TlBr(100)/TiO2(112) [I41/amd] interface
functional: r²SCAN+rVV10
work of separation: 0.286 J/m²
shortest distance across: 2.82 Å
interface dipole: -0.822 eV

SmRh(111)/CoSi(110) interface, lattice match 3
functional: r²SCAN+rVV10
work of separation: 3.61 J/m²
shortest distance across: 2.24 Å
contact potential: -1.42 eV